Ru–TMM bond scission on Ru(10-15) (Ru(TMM)(CO)3* → Ru(CO)3* + TMM*), tmm: trimethylenemethane by harmonic transition-state theory on r2SCAN+rVV10//rev-vdW-DF2 (remark: the same calculation in rev-vdW-DF2 missed its lab check on barriers; an earlier saddle may be higher; it probably has a faster way to split; no saddle was found on the path) => decadic logarithm of the forward rate coefficient in s⁻¹ at 200 °C 12.2, decadic logarithm of the forward rate coefficient in s⁻¹ at 300 °C 12.6, decadic logarithm of the forward rate coefficient in s⁻¹ at 400 °C 12.9, log₁₀(k_−1/s⁻¹), reverse step, per site with θ = 1 for each reacting adsorbate, T = 300 °C 4.3, common logarithm of the reaction probability per molecule striking the surface from the gas at 300 °C 0.0
reaction Mo(CH2CHCH2)Cp(CO)2* → Mo(CH2CHCH2)Cp(CO)* + CO* on Mo(110) precovered with 2.9 CH2CHCH2 per nm², 1.75 nm² cell by harmonic transition-state theory on RPBE//rev-vdW-DF2 (remark: the layer rearranges into a higher form than its reference, and a lower one may exist; an adsorbed state may be short-lived; the search may have missed a lower arrangement of the layer; only an estimate, as no saddle converged; may be too fast, as any rise to the separated fragments isn't counted; the reactant is unbound in this method, so this means little) => decadic logarithm of the forward rate coefficient in s⁻¹ at 200 °C 7.6, decadic logarithm of the forward rate coefficient in s⁻¹ at 300 °C 8.5, decadic logarithm of the forward rate coefficient in s⁻¹ at 400 °C 9.2